## Pb2MnO4 in P-421c
r2SCAN+U results
mass density: 8.28 g/cm^3
E$_{compound}$ − E$_{competing}$ phases: 4 meV/atom

## NbCo3P2 in P21/m
r2SCAN+rVV10 results
mass density: 7.92 g/cm^3
E$_{compound}$ − E$_{competing}$ phases: 29 meV/atom
cohesive energy E$_c$: 5.48 eV/atom
D(E$_F$): 0.35 per eV per atom

## Cr$_2$ZrSe$_5$ in C2/m
r2SCAN+rVV10 results
mass density: 5.64 g/cm^3
cohesive energy E$_c$: 4.45 eV/atom

## CsTe$_3$I in C2
r²SCAN results
mass density: 4.91 g/cm^3
E$_{compound}$ − E$_{competing}$ phases: 14 meV/atom
cohesive energy E$_c$: 2.45 eV/atom

## CrS$_2$ in I$\bar{4}$2d
r2SCAN+rVV10 results
mass density: 2.92 g/cm^3
E$_{compound}$ − E$_{competing}$ phases: 403 meV/atom
cohesive energy E$_c$: 3.78 eV/atom
D(E$_F$): 0.40 per eV per atom

## Sc2Co3Si in P63/mmc
GGA-PBEsol results
mass density: 6.24 g/cm^3
E$_{compound}$ − E$_{competing}$ phases: -28 meV/atom
D(E$_F$): 0.76 per eV per atom

## MnTiIrO6 in P21/c
r2SCAN+U results
mass density: 7.13 g/cm^3
E$_{compound}$ − E$_{competing}$ phases: 12 meV/atom
D(E$_F$): 0.21 per eV per atom

## Sr$_3$YGaN$_4$ in P$\bar{1}$, spin-unpolarized
r²SCAN results
mass density: 5.13 g/cm^3
cohesive energy E$_c$: 4.49 eV/atom

## ScGa$_3$O$_6$ in P$\bar{1}$
r²SCAN results
mass density: 5.23 g/cm^3
E$_{compound}$ − E$_{competing}$ phases: 14 meV/atom
cohesive energy E$_c$: 5.47 eV/atom

## Mn$_3$CoSb$_5$ in P6$_3$mc
r2SCAN+rVV10 results
mass density: 7.25 g/cm^3
E$_{compound}$ − E$_{competing}$ phases: 104 meV/atom
cohesive energy E$_c$: 3.37 eV/atom
D(E$_F$): 0.45 per eV per atom

## CoNiIr$_3$In$_2$ in Pm
r²SCAN results
mass density: 13.61 g/cm^3
E$_{compound}$ − E$_{competing}$ phases: 51 meV/atom
cohesive energy E$_c$: 5.16 eV/atom
D(E$_F$): 0.81 per eV per atom

## Sc$_5$Ge$_2$ in R$\bar{3}$m
r²SCAN results
mass density: 4.23 g/cm^3
E$_{compound}$ − E$_{competing}$ phases: 187 meV/atom
cohesive energy E$_c$: 4.50 eV/atom
D(E$_F$): 0.67 per eV per atom

## Sc$_2$CrMoN$_4$ in Cc
r2SCAN+U results
mass density: 5.75 g/cm^3

## Nb$_2$VO$_5$ in P2$_1$/c
r2SCAN+U results
mass density: 5.79 g/cm^3
D(E$_F$): 0.072 per eV per atom

## Co$_2$Al$_2$S$_5$ in R3m
r2SCAN+rVV10 results
mass density: 3.60 g/cm^3
cohesive energy E$_c$: 4.53 eV/atom
D(E$_F$): 0.124 per eV per atom

## AgRuO(PO4) in C2/c
r2SCAN+rVV10 results
mass density: 5.81 g/cm^3
E$_{compound}$ − E$_{competing}$ phases: 6 meV/atom
cohesive energy E$_c$: 5.00 eV/atom